Computed values

Mo(110) with adsorbed CHCCHCHCC / rev-vdW-DF2 / shortest bond from adsorbate C to surface Mo: 2.04 Å / longest C-C bond length within the adsorbate: 1.46 Å / longest C-H bond length within the adsorbate: 1.10 Å